Calculated properties

r2SCAN+rVV10 gives holmium arsenate (I41/amd) a volumetric mass density of 6.59 g/cm³ and a formation energy with respect to competing phases of 8 meV atom⁻¹.

r2SCAN gives Pt3Cd2 (R32) a volumetric mass density of 13.52 g/cm³, a formation energy with respect to competing phases of 363 meV atom⁻¹, a cohesive energy of 3.81 eV/atom and a DOS at the Fermi level of 0.63 per eV per atom.

r2SCAN predicts that cerium monotelluride (Fm-3m) has a volumetric mass density of 6.64 g/cm³ and a cohesive energy of 4.84 eV/atom.

r2SCAN+U predicts that ClCu4NaO9P2 (P21/c) has a volumetric mass density of 4.10 g/cm³ and a formation energy with respect to competing phases of -5 meV atom⁻¹.

optB86b-vdW predicts that Ba3IrAu (P21/m) has a volumetric mass density of 7.66 g/cm³, a formation energy with respect to competing phases of 35 meV atom⁻¹ and a DOS at the Fermi level of 0.84 per eV per atom.

r2SCAN predicts that AgAsSe (Pnma) has a volumetric mass density of 5.66 g/cm³, a formation energy with respect to competing phases of 29 meV atom⁻¹, a cohesive energy of 2.84 eV/atom and a DOS at the Fermi level of 0.08 per eV per atom.

r2SCAN predicts that F5MgSb (C2/c) has a volumetric mass density of 4.02 g/cm³, a formation energy with respect to competing phases of 70 meV atom⁻¹ and a cohesive energy of 4.23 eV/atom.

r2SCAN predicts that AlB2-type chromium diboride has a volumetric mass density of 5.21 g/cm³, a formation energy with respect to competing phases of -12 meV atom⁻¹, a cohesive energy of 5.64 eV/atom and a DOS at the Fermi level of 0.37 per eV per atom. In the lab, CrB2 (P6/mmm) shows a density of 5.22 g/cm³ (pycnometry).

r2SCAN+rVV10 predicts that Bi3PS2 (C2/c) has a volumetric mass density of 7.95 g/cm³, a formation energy with respect to competing phases of 164 meV atom⁻¹, a cohesive energy of 2.98 eV/atom and a DOS at the Fermi level of 0.41 per eV per atom.

r2SCAN+rVV10 predicts that AgInMg2S4 (Cm) has a volumetric mass density of 3.56 g/cm³, a formation energy with respect to competing phases of 51 meV atom⁻¹ and a cohesive energy of 3.79 eV/atom.

r2SCAN+rVV10 gives Ba3Ga3N5 (C2/c) a volumetric mass density of 6.07 g/cm³, a formation energy with respect to competing phases of 12 meV atom⁻¹ and a cohesive energy of 4.38 eV/atom. In the lab, Ba3Ga3N5 (C2/c) shows a density of 6.004 g/cm³ (monoclinic, calculated from X-ray cell).

r2SCAN predicts that In3Tl (P4/mmm) has a volumetric mass density of 8.32 g/cm³, a formation energy with respect to competing phases of 25 meV atom⁻¹, a cohesive energy of 2.31 eV/atom and a DOS at the Fermi level of 0.45 per eV per atom.

r2SCAN gives GeLa4Te3 (I4/mmm) a volumetric mass density of 6.25 g/cm³, a formation energy with respect to competing phases of 23 meV atom⁻¹, a cohesive energy of 4.99 eV/atom and a DOS at the Fermi level of 0.45 per eV per atom.

r2SCAN predicts that AlCo3Si5 (C2/c) has a volumetric mass density of 4.94 g/cm³, a formation energy with respect to competing phases of 32 meV atom⁻¹, a cohesive energy of 4.95 eV/atom and a DOS at the Fermi level of 0.43 per eV per atom.

r2SCAN gives PrSnZn (P63/mmc) a volumetric mass density of 7.12 g/cm³, a formation energy with respect to competing phases of -84 meV atom⁻¹ and a DOS at the Fermi level of 0.19 per eV per atom.

r2SCAN predicts that zirconium carbosulfide MAX phase (P63/mmc) has a volumetric mass density of 6.06 g/cm³, a formation energy with respect to competing phases of -55 meV atom⁻¹, a cohesive energy of 7.03 eV/atom and a DOS at the Fermi level of 0.17 per eV per atom. Experimentally, Zr2CS (P63/mmc) has a density of 6.2 g/cm³.

r2SCAN+D4 predicts that CdI2-type zirconium diselenide has a volumetric mass density of 5.29 g/cm³ and a formation energy with respect to competing phases of -134 meV atom⁻¹. Experiment gives it a density of 5.47 g/cm³.

r2SCAN predicts that PdTmZn (P-62m) has a volumetric mass density of 10.07 g/cm³, a formation energy with respect to competing phases of 15 meV atom⁻¹ and a DOS at the Fermi level of 0.66 per eV per atom.

r2SCAN predicts that P6Rh7Sr2 (P-421m) has a volumetric mass density of 7.08 g/cm³, a formation energy with respect to competing phases of 7 meV atom⁻¹, a cohesive energy of 5.13 eV/atom and a DOS at the Fermi level of 0.47 per eV per atom.

r2SCAN gives orthorhombic perovskite yttrium cobaltite a volumetric mass density of 6.37 g/cm³ and a formation energy with respect to competing phases of 14 meV atom⁻¹.

r2SCAN+rVV10 gives perovskite GaO3Sm a volumetric mass density of 7.87 g/cm³ and a formation energy with respect to competing phases of -4 meV atom⁻¹.

r2SCAN+U gives beta-ferric molybdate a volumetric mass density of 3.49 g/cm³ and a formation energy with respect to competing phases of -12 meV atom⁻¹.

r2SCAN gives PbTaSe2 (P-6m2) a volumetric mass density of 9.68 g/cm³, a formation energy with respect to competing phases of 74 meV atom⁻¹, a cohesive energy of 4.63 eV/atom and a DOS at the Fermi level of 0.38 per eV per atom.

r2SCAN+U predicts that GeMnNa2O4 (Pc) has a volumetric mass density of 3.56 g/cm³ and a formation energy with respect to competing phases of -16 meV atom⁻¹.